At the r²SCAN+rVV10 level, NbPtNi₄ (F4̄3m, cubic) shows a computed bandgap of 0.00 eV.

At the HSE06 level, a (101̄0)-oriented film of Ti₂NiAl₃ (film thickness ~9 Å, plane indexed on the ordered lattice, Pt replacing the outermost Al atoms) shows a computed bandgap of 0.00 eV.

At the vdW-DF-cx level, PtAuAg₂ (110) (Pmm2, orthorhombic) (thickness t = 4.6 Å) shows a computed bandgap of 0.00 eV.

At the LDA level, alpha-cristobalite SiO₂ (001) (P4₁2₁2, tetragonal) (thickness t = 7.0 Å) shows a computed bandgap of 3.60 eV. Experiment gives bulk SiO2 (quartz, P3121) a band gap of 9.0 eV (approximate).

According to HSE06, BaSr₈Ca₄ (100) (I4/m, tetragonal) (thickness t = 14.8 Å) has a computed bandgap of 0.00 eV.

According to BEEF-vdW, Ba₄Zn₂In (101̄1) (R3̄m, rhombohedral) (thickness t = 9.8 Å) has a computed bandgap of 0.00 eV.

According to HISS, the (100) surface of AuSn (Pnma) (17.3 Å film) has a computed bandgap of 0.00 eV. As measured, bulk AuSn (B8_1, P63/mmc) has a band gap of 0 eV (a metal, no gap).

At the HSE06 level, CaIr₂SiGe (100) (P4/nmm, tetragonal) (thickness t = 4.1 Å) shows a computed bandgap of 0.00 eV.

According to r²SCAN-L, ordered Hf₀.₈Ti₀.₂N (I4/m, tetragonal) has a computed bandgap of 0.00 eV.

At the HSE06 level, Sc₄Ge₂O (100) (I4/mmm, tetragonal) (thickness t = 6.2 Å) shows a computed bandgap of 0.00 eV.

At the vdW-DF-C09 level, ScRhAs (Pnma) shows a computed bandgap of 0.00 eV.

At the WC level, Co₂Ni₃ (110) (I4/mmm, tetragonal) (thickness t = 5.2 Å) shows a computed bandgap of 0.00 eV.